First-principles data

According to r²SCAN-D4//PBE0-D3(BJ), the gas-phase reaction Rh(C5Me5)(chd) + H2 → RhH(chd) + C5Me5H (chd: 1,3-cyclohexadiene) (remark: not checked against measurements) has a reaction enthalpy at 298 K of 245.3 kJ/mol. According to PBE0-D3(BJ)//ωB97X-D3(BJ), the gas-phase conversion of WF6 to W(HCOO)F5 via protonolysis by HCOOH with release of HF (remark: the same calculation in ωB97M-V missed its lab check on transition metals' reaction enthalpies) has a reaction enthalpy at 298 K of 48.0 kJ/mol. According to optB88-vdW//PBE0-D3(BJ), the gas-phase reaction Al(EtCp)I2 → AlHI2 + cyclo[C(CHCH3)CHCHCHCH] (remark: not checked against measurements) has a reaction enthalpy at 298 K of 158.1 kJ/mol. At the r²SCAN-D4//PBE0-D3(BJ) level, the gas-phase reaction AlH2(iPr-amd) → AlH2(CH3CH(CH3)NC(CH3)NCHCH3) + CH3 (iPr-amd: N,N'-diisopropylacetamidinate) (remark: not checked against measurements; a structure keeps a stray imaginary mode) shows a reaction enthalpy at 298 K of 282.2 kJ/mol. At the PBE0-D3(BJ)//ωB97X-D3(BJ) level, the oxidative addition PtCl2(CO)2(g) + CH3CH2I(g) → Pt(C2H5)Cl2I(CO)2(g) (remark: the same calculation in ωB97M-V missed its lab check on transition metals' reaction enthalpies) shows a reaction enthalpy at 298 K of 55.7 kJ/mol. According to ωB97M-V//ωB97X-D3(BJ), the gas-phase oxidative addition NbCp(CO)3 + Si2H6 → Nb(SiH3)2Cp(CO)3 (remark: this method missed its lab check on transition metals' reaction enthalpies) has a reaction enthalpy at 298 K of -114.4 kJ/mol, a Gibbs energy of reaction at 100 °C and 1 bar of -43.0 kJ/mol, a Gibbs energy of reaction at 200 °C and 1 bar of -24.1 kJ/mol, a Gibbs energy of reaction at 300 °C and 1 bar of -5.4 kJ/mol and a Gibbs energy of reaction at 400 °C and 1 bar of 13.2 kJ/mol. According to PBE0-D3(BJ)//ωB97X-D3(BJ), the gas-phase protolysis Nb((CH3)3CN)(N(CH3)2)3 + HCOOH → Nb((CH3)3CN)(N(CH3)2)2(HCOO) + HN(CH3)2 (remark: the same calculation in ωB97M-V missed its lab check on transition metals' reaction enthalpies) has a reaction enthalpy at 298 K of -79.7 kJ/mol. According to CCSD(T)//PBE0-D3(BJ), the gas-phase reaction IrHCl2 → IrCl + HCl (remark: not checked against measurements; spin-orbit coupling is treated only roughly; the program warned about an electronic state) has a reaction enthalpy at 298 K of 210.0 kJ/mol. According to ωB97M-V//ωB97X-D3(BJ), the gas-phase reaction Mo(N(CH3)2)4 + cyclo[CH2SiH2CH2SiH2] → Mo(CH2SiH2CH2SiH2N(CH3)2)(N(CH3)2)3 (second reactant: a molecular model of a carbosilane ring of two Si; surface modeled: a low-k organosilicate) (remark: not checked against measurements) has a reaction enthalpy at 298 K of -64.0 kJ/mol, a Gibbs energy of reaction at 100 °C and 1 bar of -6.1 kJ/mol, a Gibbs energy of reaction at 200 °C and 1 bar of 10.5 kJ/mol, a Gibbs energy of reaction at 300 °C and 1 bar of 27.1 kJ/mol and a Gibbs energy of reaction at 400 °C and 1 bar of 43.7 kJ/mol. According to ωB97M-V//ωB97X-D3(BJ), the gas-phase abstraction MoO2I2 + CH3 → MoO2I + CH3I (remark: this method missed its lab check on transition metals' reaction enthalpies) has a reaction enthalpy at 298 K of 26.5 kJ/mol, a Gibbs energy of reaction at 100 °C and 1 bar of 17.1 kJ/mol, a Gibbs energy of reaction at 200 °C and 1 bar of 14.9 kJ/mol, a Gibbs energy of reaction at 300 °C and 1 bar of 12.9 kJ/mol and a Gibbs energy of reaction at 400 °C and 1 bar of 11.0 kJ/mol. At the PBE0-D3(BJ) level, the gas-phase reaction Al(C2H5)2(CH3O) → Al(C2H5)(CH3O)(CH2) + CH3 (remark: not checked against measurements) shows a reaction enthalpy at 298 K of 338.7 kJ/mol and a reaction entropy at 298 K and 1 bar of 164 J/(mol K). According to PW6B95-D3(BJ)//ωB97X-D3(BJ), the gas-phase ligand-exchange pathway from Ni(acac)2 + AlH3 to NiH(acac) + AlH2(acac) (acac: acetylacetonate) (remark: not checked against measurements; a ground state's spin is unsure) has a reaction enthalpy at 298 K of -89.5 kJ/mol. According to ωB97M-V//PBE0-D3(BJ), the gas-phase reaction CH3CHCHC(CH3)O → CH3CHCHCO + CH3 has a reaction enthalpy at 298 K of 353.0 kJ/mol. At the ωB97M-V//ωB97X-D3(BJ) level, the gas-phase ligand exchange Pt(MeCp)(CH3)3 + SiH2Cl2 → Pt(MeCp)(CH3)2Cl + SiH2ClCH3 (remark: not checked against measurements) shows a reaction enthalpy at 298 K of 12.7 kJ/mol, a Gibbs energy of reaction at 100 °C and 1 bar of 13.1 kJ/mol, a Gibbs energy of reaction at 200 °C and 1 bar of 12.8 kJ/mol, a Gibbs energy of reaction at 300 °C and 1 bar of 12.4 kJ/mol and a Gibbs energy of reaction at 400 °C and 1 bar of 11.9 kJ/mol. According to r²SCAN-D4//PBE0-D3(BJ), the gas-phase reaction TiBr4 + H2S → TiBr3(SH) + HBr (remark: not checked against measurements) has a reaction enthalpy at 298 K of 55.3 kJ/mol. At the ωB97M-V//PBE0-D3(BJ) level, the gas-phase reaction Ti(OEt)4 + H2O → Ti(OH)(OEt)3 + EtOH (remark: not checked against measurements) shows a reaction enthalpy at 298 K of 8.2 kJ/mol, a Gibbs energy of reaction at 298 K and 1 bar of 3 kJ/mol, a Gibbs energy of reaction at 500 K and 1 bar of -4 kJ/mol and a Gibbs energy of reaction at 700 K and 1 bar of -11 kJ/mol. According to PW6B95-D3(BJ)//ωB97X-D3(BJ), the gas-phase oxidative addition Ru(C2H5)Cp(CO) + SiH4 → RuH(C2H5)(SiH3)Cp(CO) (remark: the same calculation in ωB97M-V missed its lab check on transition metals' reaction enthalpies; the bond is only partly broken in the product) has a reaction enthalpy at 298 K of -81.1 kJ/mol. According to r²SCAN-D4//PBE0-D3(BJ), the gas-phase reaction Al(C2H5)2F → Al(C2H5)2 + F (remark: not checked against measurements) has a reaction enthalpy at 298 K of 654.8 kJ/mol. At the ωB97M-V//PBE0-D3(BJ) level, the gas-phase reaction CH3C(CH2)NH2 → CH3CCH + NH3 (remark: not checked against measurements) shows a reaction enthalpy at 298 K of 133.2 kJ/mol. According to PW6B95-D3(BJ)//ωB97X-D3(BJ), the homogeneous gas reaction in which AlCl3 and SiH(CH3)3 swap ligands to yield AlHCl2 and SiCl(CH3)3 (remark: not checked against measurements) has a reaction enthalpy at 298 K of 31.0 kJ/mol. At the CCSD(T)//ωB97X-D3(BJ) level, the gas-phase conversion of TiF4 to Ti(CH3O)F3 via protonolysis by CH3OH with release of HF (remark: the same calculation in ωB97M-V missed its lab check on transition metals' reaction enthalpies) shows a reaction enthalpy at 298 K of 10.2 kJ/mol. At the PBE0-D3(BJ) level, the gas-phase reaction RhF6 → RhF4 + F2 (remark: not checked against measurements) shows a reaction enthalpy at 298 K of 195.0 kJ/mol and a reaction entropy at 298 K and 1 bar of 181 J/(mol K). According to ωB97M-V//PBE0-D3(BJ), the gas-phase reaction WOF → WO + F (remark: spin-orbit coupling is treated only roughly; a ground state's spin is unsure) has a reaction enthalpy at 298 K of 563.6 kJ/mol. According to r²SCAN-D4//ωB97X-D3(BJ), the gas-phase ligand exchange CuCl + SiH3N(CH3)2 → Cu(N(CH3)2) + SiH3Cl (remark: not checked against measurements) has a reaction enthalpy at 298 K of 86.2 kJ/mol. At the ωB97M-V//ωB97X-D3(BJ) level, the gas-phase reaction WF6 + cyclo[NHSiH2NHSiH2] → W(NHSiH2NHSiH2F)F5 (second reactant: a molecular model of a silazane ring of two Si; surface modeled: silicon nitride) (remark: not checked against measurements; a structure keeps a stray imaginary mode) shows a reaction enthalpy at 298 K of -135.1 kJ/mol, a Gibbs energy of reaction at 100 °C and 1 bar of -85.3 kJ/mol, a Gibbs energy of reaction at 200 °C and 1 bar of -70.4 kJ/mol, a Gibbs energy of reaction at 300 °C and 1 bar of -55.4 kJ/mol and a Gibbs energy of reaction at 400 °C and 1 bar of -40.4 kJ/mol. According to ωB97M-V//PBE0-D3(BJ), the gas-phase reaction AsH2(NEt2) → AsH3 + EtN=CHMe (remark: not checked against measurements) has a reaction enthalpy at 298 K of 37.1 kJ/mol, a Gibbs energy of reaction at 298 K and 1 bar of -12 kJ/mol, a Gibbs energy of reaction at 500 K and 1 bar of -46 kJ/mol and a Gibbs energy of reaction at 700 K and 1 bar of -80 kJ/mol. According to PBE0-D3(BJ), the gas-phase reaction TaHI4 → TaI3 + HI (remark: not checked against measurements) has a reaction enthalpy at 298 K of 239.6 kJ/mol and a reaction entropy at 298 K and 1 bar of 173 J/(mol K). At the rev-vdW-DF2//PBE0-D3(BJ) level, the gas-phase reaction SiH2Cl2 → SiHCl2 + H (remark: not checked against measurements) shows a reaction enthalpy at 298 K of 368.0 kJ/mol. According to ωB97M-V//PBE0-D3(BJ), the gas-phase reaction Co(CO)3(NO) → Co(CO)2(NO) + CO (remark: this method missed its lab check; spin-contaminated) has a reaction enthalpy at 298 K of 116.7 kJ/mol. According to ωB97M-V//PBE0-D3(BJ), the gas-phase reaction SiBr2(CH3)2 → SiBr(CH2)(CH3) + HBr (remark: not checked against measurements) has a reaction enthalpy at 298 K of 324.8 kJ/mol. According to r²SCAN-D4//PBE0-D3(BJ), the gas-phase reaction Co(iPr-amd)2 → CoH(iPr-amd) + CH3CH(CH3)NC(CH3)NC(CH3)CH3 (iPr-amd: N,N'-diisopropylacetamidinate) (remark: not checked against measurements) has a reaction enthalpy at 298 K of 242.7 kJ/mol. At the PBE0-D3(BJ)//ωB97X-D3(BJ) level, MoBr4 + Si2H6 → Mo(SiH3)Br3 + SiH3Br (silylation, gas phase) (remark: not checked against measurements) shows a reaction enthalpy at 298 K of 10.1 kJ/mol.